* SnNbF₆ (space group C2/m): r2SCAN opposite-spin valence band edge below the VBM 2.78 eV, absolute difference between majority- and minority-spin CBM energies 0.45 eV